bare Cu(111) versus AlN(0001), with NH2 on three in four of the top Al atoms and NH3 on the rest, initial uptake of (cyclopentadienyl)trimethoxohafnium with no inhibitor, precursor pressure at the surface 10 Pa | transition-state theory on optB88-vdW//r2SCAN+rVV10 (no better than guessing on published processes) (remark: r2SCAN+rVV10 missed its lab check on sticking probabilities; first steps on ideal surfaces, not a film's selectivity; the limits are for a further step that takes 1 s or no time; this approach missed its lab check on selectivity; uptake on AlN may be too low) | lower bound on the base-10 logarithm of the uptake rate on Cu(111) relative to AlN at 150 °C 8.5 | lower bound on the base-10 logarithm of the uptake rate on Cu(111) relative to AlN at 250 °C 4.8 | lower bound on the base-10 logarithm of the uptake rate on Cu(111) relative to AlN at 350 °C 2.3 | upper end of the range of log10(rate on Cu(111) / rate on AlN) for uptake at 150 °C 10.1 | upper end of the range of log10(rate on Cu(111) / rate on AlN) for uptake at 250 °C 8.4 | upper end of the range of log10(rate on Cu(111) / rate on AlN) for uptake at 350 °C 7.3